Calculated properties

1. wurtzite AlN in P63mc, S on N's site next to Zr on Al's site, charge 0, spin 1, about C3v symmetry, nucleus: N with 4 Al at 1.92 to 1.96 Å and 1 Zr at 2.46 Å, 2.46 Å from the atom with the most spin: hybrid DFT (HSE06) nitrogen-14 hyperfine interaction tensor eigenvalue closest to zero -0.61 MHz, nitrogen-14 hyperfine interaction tensor eigenvalue with the middle absolute value -0.61 MHz, largest-magnitude principal component of the nitrogen-14 hyperfine interaction -2.68 MHz, core polarisation term of the ¹⁴N isotropic HFCC -0.58 MHz